DFT results

At the PBEsol ΔSCF on r2SCAN+rVV10 geometries level, a surface Ti atom (bonded to 5 N, and to C of the adsorbate; 0.1 Å below the adsorbate-free surface's top heavy atom; one of 4 alike) beside reacted CF (split into C (on N and Ti) and F (on Ti)) on bare (100) face of TiN (coverage 0.86 per nm²) (remark: its lab check passed, but had no case like this; other products may be lower) shows a core-level Ti 2p3/2 binding-energy shift (relative to the substrate's own line) of 0.10 eV.

At the rev-vdW-DF2 level, AlH(CH<sub>3</sub>) on Al-terminated NiAl(100) shows a shortest bond from adsorbate Al to surface Al of 2.71 Å, a shortest bond from adsorbate H to surface Al of 1.69 Å, a Al-C bond length within the adsorbate of 1.97 Å, a C-H bond length within the adsorbate of 1.10 Å and a Al-H bond length within the adsorbate of 1.80 Å.

According to DFT (r2SCAN), the (Ti<sub>Ga</sub>–O<sub>i</sub>) defect complex in β-Ga<sub>2</sub>O<sub>3</sub> (charge -1, on the Ga site with 6 O at 1.94 to 2.07 Å) has a Bader charge of Ga (one atom 2.8 Å from the defect's centre) of 1.91 e, a Bader charge of O (one atom 3.0 Å from the defect's centre) of -1.27 e, a Bader charge of O (mean over 2 atoms 3.1 Å from the defect's centre) of -1.31 e, a Bader charge of Ga (one atom 3.5 Å from the defect's centre) of 2.00 e, a Bader charge of O (mean over 2 atoms 3.5 Å from the defect's centre) of -1.31 e and a Bader charge of Ga (one atom 3.9 Å from the defect's centre) of 1.99 e.

According to PBEsol ΔSCF on r2SCAN+rVV10 geometries, a C atom (in C12H33HfN4; bonded to 3 H and C; one of 4 alike) of reacted Hf(NEtMe)4 (turned into C12H33HfN4 (with H from the slab, on O)) on Si<sub>3</sub>N<sub>4</sub>(0001) (β phase, OH: 6.0 nm⁻², NH: 6.0 nm⁻²) (coverage 0.67 per nm²) (remark: its lab check passed, but had no case like this; the surface is metastable, as it has a lower form; other products may be lower) has a core-level C 1s binding energy (from the vacuum level of the adsorbate-free surface, calibrated to one measured line) of 290.42 eV.

At the r2SCAN with a full core hole level, an O atom (neighbours Ga at 1.87 Å (which has 4 O), Ga at 1.88 Å (4 O), Zn at 1.93 Å (4 O); 2.53 Å from the defect) at an O vacancy (charge 0; the missing O was bonded to 2 Ga and 1 Zn; nearest metals Ga at 1.6 Å, Ga at 1.6 Å, Zn at 2.3 Å, Ga at 2.9 Å and Ga at 3.2 Å) in amorphous Ga-Zn mixed oxide with a molar Ga-to-Zn ratio of 5:1 (remark: such values missed their lab check; a learned potential made the glass) shows a shift of the onset of the O K-edge absorption (relative to the same atom without the defect) of 0.13 eV and a shift of the centroid of the O K-edge absorption (relative to the same atom without the defect) of -0.09 eV.

According to PBEsol ΔSCF on r2SCAN+rVV10 geometries, a surface O atom (bonded to H and Si, and to Si of the adsorbate; 3.3 Å below the adsorbate-free surface's top heavy atom) beside intact adsorbed SiCl2 on α-cristobalite SiO<sub>2</sub>(101) surface with 2.4 OSi(CH3)3 and 2.4 OH groups per nm² (coverage 0.61 per nm²) (remark: its lab check passed, but had no case like this; one of several forms of this termination; at best metastable, as a reacted form is lower) has a core-level O 1s binding energy (from the vacuum level of the adsorbate-free surface, calibrated to one measured line) of 538.82 eV and a core-level O 1s binding-energy shift (relative to the substrate's own line) of 1.60 eV.

At the hybrid DFT (HSE06) level, the (Al<sub>Hf</sub>–La<sub>Hf</sub>) defect complex in HfZrO<sub>4</sub> (Pc, monoclinic) (polar orthorhombic phase, Hf and Zr in alternate (001) planes, charge -1, spin 1/2, about C1 symmetry, nucleus: O with 1 Al at 1.88 Å, 1 Zr at 2.28 Å and 1 La at 2.60 Å, with the most spin) (remark: this charge is never the stable one) shows a principal ¹⁷O hyperfine value (smallest in size) of 37.9 MHz, a principal ¹⁷O hyperfine value (middle in size) of 38.2 MHz, a principal ¹⁷O hyperfine value (largest in size) of -253 MHz and a core-polarization part of the isotropic ¹⁷O hyperfine coupling of 83.4 MHz.

At the rev-vdW-DF2//r2SCAN+rVV10 level, Hf(NEtMe)4 adsorbed on bare wurtzite ZnO(10-10) (coverage 0.54 per nm², intact) (remark: not checked against measurements) shows an adsorption energy (negative if bound) of -3.22 eV.